According to PBEsol, MnAg3Pt5 (space group Imm2) has a mean separation ⟨d⟩ between silver and its 12 closest neighbors of 2.790 Å. At the r2SCAN+SOC level, tetragonal Mg2Ru2Sn (space group P4/mbm) (remark: doubtful: it includes the strain energy of another functional's geometry) shows a heat of formation of -0.09 eV atom⁻¹.